DFT results

- CaCuLaSSe₂ in Cmcm, Sc dopant on a Ca site (ScCa), 1 in 6: DFT-r2SCAN lattice constant a 4.001 Å, lattice constant b 12.88 Å, lattice constant c 11.00 Å, mean distance from the doped site to its 6 nearest neighbours 2.870 Å, change in volume per atom -1.664 %